First-principles data

Crystal, System, Theory, Remark, Enthalpy of mixing from the two-dimensional end members AlCl3 and AlF3 of the same structure type [meV per atom]
Al2Cl5F, sheet, GGA-PBE, doubtful: the cell and its end members may not have kept one structure, 18.82